rev-vdW-DF2 predicts that the band of the scissor of CH2 bonded to C and N (mixed with the antisymmetric deformation of CH3 bonded to C; 5 modes per cell) at the reacting site after the step O-H* + Hf(NEt2)4 → O-Hf(NEt2)3* + HNEt2 on hydroxylated α-cristobalite SiO2(101) (single silanols, 4.9 OH/nm²) (slab model with a cell area of 1.6 nm²) (remark: not checked against measurements; the product may have lower forms) has an IR band intensity per simulation cell (electric field along the surface normal) of 3.6 km/mol.
r2SCAN with HSE06 band edges gives Pb on Zr's site in ZrSiO4 (space group I41/amd) (with the pure elements as reservoirs) (remark: not checked against measurements) a formation energy with the Fermi level at midgap of 9.27 eV and a stable charge state q at midgap E_F of 0.00 e.
HSE06 predicts that Mn substituting for Hf (Mn(Hf)) in 1T-hafnium disulfide (remark: this charge state isn't settled) has a nearest-neighbour Mn–S distance, charge state +1 of 2.38 Å, an off-center displacement of Mn (charge state +1) of 0.02 Å, a nearest-neighbour Mn–S distance, charge state 0 of 2.40 Å, an off-center displacement of Mn (charge state 0) of 0.01 Å, a nearest-neighbour Mn–S distance, charge state -1 of 2.39 Å and an off-center displacement of Mn (charge state -1) of 0.00 Å.
r2SCAN predicts that a Zn atom (bonded to 5 O; 2.78 Å from the defect) at interstitial H (charge +1; as a hydroxyl; nearest metals In at 2.5 Å, Ga at 2.5 Å, In at 2.6 Å, In at 2.7 Å and Zn at 2.8 Å) in amorphous 3:1:2 indium-gallium-zinc oxide (remark: not checked against measurements; a learned potential made the glass; without the cell's charged background, about 0.2 eV higher per unit of positive charge; with the core hole its sign may differ) has an initial-state contribution to the Zn 1s binding energy shift from the average over Zn atoms in the defect-free film of 0.29 eV and an initial-state ΔBE(Zn 1s) vs. the same atom without the defect of 0.14 eV.
r2SCAN on r2SCAN+rVV10 geometries predicts that a C atom (bonded to 2 H, N and C) of intact adsorbed EtNH2 on bare Si(100) slab with p(2×2) dimer buckling (adsorbed at a surface density of 0.85 × 10¹⁴ per cm²) has an atoms-in-molecules (AIM) charge on C in the ground state of 0.26 e, a QTAIM charge of C in the presence of the core hole, including the hole's charge of -0.78 e and an increase in the adsorbate's Bader electron population with the core hole (an overestimate of the charge transfer) of 0.20.
rev-vdW-DF2 predicts that an ordered monolayer of the thiol C6HF5S (R-SH → RS* + H*, R = pentafluorophenyl, H* on a surface anion) on ZrO2(-111) (monoclinic, clean surface) (molecules packed at 3.38 per nm², 3 to a cell) (remark: this kind of calculation missed its lab check; such tilts were far too large) has a mean θ_tilt (tail axis to surface normal) of 43 °.
HISS predicts that the O–O complex (O(i)–O(i)) in beta-silicon nitride (space group P6_3/m) (overall spin moment 0 μB when the defect charge is 0, 1 μB when it is -1, metastable arrangement when it is -1) has a mass-weighted atomic displacement between the relaxed 0 and -1 charge states of 2.43 amu^½ Å and a maximum atomic displacement between charge states 0 and -1 of 0.37 Å.
HSE06 gives Li substituting for Zr (Li(Zr)) in ordered Hf0.5Zr0.5O2 (space group Cmmm) an upper limit of the stable charge-state range of 3 e and a lowest stable charge state of -3 e.
r2SCAN-D4//ωB97X-D3(BJ) gives the protolysis reaction VCl4(g) + (CH3)2NNH2(g) → V(CH3N(CH3)NH)Cl3(g) + HCl(g) (remark: the same calculation in ωB97M-V missed its lab check on activation energies) a doublet TS enthalpy relative to isolated reactants (T = 298 K) of -30.3 kJ/mol.
optB88-vdW//rev-vdW-DF2 predicts that O2* → 2 O* on CH2CHCH2-precovered Rh(211) (2.8 CH2CHCH2/nm²) (periodic surface cell of 1.07 square nanometres) (remark: not checked against measurements; the layer rearranges into a higher form than its reference, and a lower one may exist) has a reaction energy relative to isolated adsorbed species, without coadsorbate interactions of -2.11 eV.
rev-vdW-DF2 gives the reaction Ru(C6H6)(tmm)(g) + 4 CH3CH(CH3)OH(g) → Ru(s) + 4 CH3C(CH2)OH(g) + 5 C2H4(g) (tmm: trimethylenemethane) (remark: this method missed its lab check, putting depositions too far uphill) a ΔE_elec of reaction of 4.37 eV, a ΔG_rxn (200 °C, each gas at 1 bar) of 0.58 eV, a ΔG_rxn (300 °C, each gas at 1 bar) of -0.12 eV and a ΔG_rxn (400 °C, each gas at 1 bar) of -0.82 eV.
r2SCAN+rVV10 predicts that a gain peak (mostly the scissor of NH2 bonded to two Ir) in the infrared difference spectrum (after less before, reacting groups only, field normal to the surface, 20 cm-1 line width) of the step N2H4 → NH2* + NH2* (N2H4 dissociates at its N-N bond) on bare Ir(111) (1.0 nm² cell) (remark: such values missed their lab check in r2SCAN+rVV10; the product may have lower forms) has a harmonic frequency ω of 1531 1/cm.
PBEsol on HSE06 geometries predicts that the Ti–O complex (Ti(Hf)–O(i)) in ferroelectric orthorhombic hafnium oxide (charge +1, spin 1/2, about C1 symmetry, nucleus: Hf with 7 O at 2.03 to 2.25 Å, 4.61 Å from the atom with the most spin) (remark: this charge is never the stable one; the electron may be partly the host's own; the isotropic part lacks core polarization) has a Hf-177 isotropic HFCC of 5.39 MHz and an axial part (A∥ − A_iso)/2 of the ¹⁷⁷Hf hyperfine tensor of 0.90 MHz.
TASK on r2SCAN geometries gives 3C-SiC (F-43m) containing 3.0×10²¹ cm⁻³ of substitutional Tl_C (6.25% of the C sublattice) (neutral dopants in a periodic supercell, undoped r2SCAN lattice parameters, without SOC) (remark: not checked against measurements) a band velocity ratio to the undoped crystal, valence band, unfolded from the dopant superlattice, at the one-hole-per-dopant level of 1, a spectral weight kept by the valence band after unfolding, at the nominal E_F for one hole per dopant of 56 %, an atom-projected Tl fraction of the valence band at E_F for a hole density equal to the dopant density of 0.6 % and a pre-doping valence-band weight on the substituted host atom at the energy reached by one hole per dopant of 4.5 %.
r2SCAN gives interstitial Si at the C core of the vacancy-type Frank partial dislocation in silicon carbide (SiC) (space group P6_3mc) (4H, 1/4[0001] Burgers vector, ⟨11-20⟩ line, (0001) fault, lowest core configuration found, one defect per 12.3 Å of dislocation line) (remark: this method missed its lab check in Si; may include the metastable core's own relaxation) a dislocation binding energy for a Fermi level 0.57 eV above the valence band maximum, positive if attractive of 6.96 eV and a dislocation binding energy for a Fermi level 1.74 eV above the valence band maximum, positive if attractive of 8.37 eV.
r2SCAN+rVV10 on r2SCAN geometries predicts that an Rh atom dissolved interstitially in amorphous MgSiO3 (Fermi level at the middle of the band gap) (remark: not checked against measurements; a learned potential made the glass) has a most stable charge state of 1 e.